First-principles data

MoCp(CO)2(NO) adsorbed on Mo(110) by detailed balance with unit sticking on r2SCAN+rVV10//rev-vdW-DF2 (remark: the same calculation in rev-vdW-DF2 missed its lab check on binding energies; some starts fell apart, so it may be short-lived) -> log10 of the desorption rate constant in s⁻¹ at 200 °C -51.5, log10 of the desorption rate constant in s⁻¹ at 300 °C -38.9, log10 of the desorption rate constant in s⁻¹ at 400 °C -30.0